DFT results

Task: estimate the AM05 result for neutral Si_Ge in Ge3Si3N8 [P-6] (28-atom simulation cell, with respect to the elemental phases) (remark: doubtful: it includes the strain energy of another functional's geometry).
Answer: ΔEf -2.33 eV